DFT results

1. Hf₂Ti₂SnS₁₀, Te-for-S substitution (Te(S)) (next to 1 Sn and 2 Ti) in a sheet, 1 out of 30: DFT (r2SCAN) ionisation energy 6.40 eV
2. LiCeCu₂P₂, (112̄0) thin film, roughly 8 angstroms thick: hybrid DFT (HSE06) ionisation energy 3.66 eV
3. HfSnS4 in Pmc21, sheet, 3 layers: HSE06+D3 ionisation energy 7.25 eV
4. tetragonal ThNI in P4/nmm, No. 129, free-standing 2D crystal, 1-layer: HSE06+D3(BJ) ionisation energy 6.59 eV